GaAlP2 [P3m1] was studied in MACE-MPA-0 (machine-learned potential), where its mean atomic volume equals 20.9 Å^3/atom.
Within GLLB-SC, willemite-II silicon nitride (-4.5% (110) biaxial strain) is found to have a theoretical electronic band gap of 6.41 eV. When unstrained Si3N4 (amorphous) is measured, the band gap is 5.0 eV (stoichiometric).
Within DFT (LDA), HfTaCN [R3m] is found to have a mean density of states in a window of roughly ±0.2 eV centred on E_F of 0.286 states/eV per atom and a ⟨v_F⟩ of 7.974 10⁵ m/s.
Within MACE-MPA-0 (machine-learned potential), Pt5AgCu3Al3 [P2/m] (-3% (100) biaxial strain) is found to have a ΔE vs. the undeformed cell of 23.51 meV per atom and a mean in-plane normal stress in the tension-positive convention of -8.799 GPa.
Within TPSS, Tl3AsO3 [R3m] is found to have a mean atomic volume of 21.3 Å^3/atom.
epsilon-nickel nitride (-1% (0001) biaxial strain) was studied in PET-OMat-S (machine-learned potential), where its ΔE vs. the undeformed cell equals 1.556 meV per atom and its mean in-plane normal stress in the tension-positive convention equals -2.557 GPa.
matlockite PbFCl was studied in PET-OMat-S (machine-learned potential) (remark: without LO-TO splitting), where its highest optical phonon frequency at Γ equals 282 cm-1.
Hf4CrN5 [I4/m] was studied in DFT-HSE06, where its net spin moment equals 0.33 μ_B/atom.